First-principles data

monoclinic HfO<sub>2</sub> (space group P2<sub>1</sub>/c), tungsten–yttrium defect pair (W<sub>Hf</sub>–Y<sub>Hf</sub>), charge +1, atom: Y with 7 O at 2.15 to 2.37 Å, part of the defect by PBEsol ΔSCF on r2SCAN geometries (remark: such values missed their lab check, which had only other elements) -> ΔE<sub>B</sub>(Y 3d) relative to Y_Hf (q = -1) 0.59 eV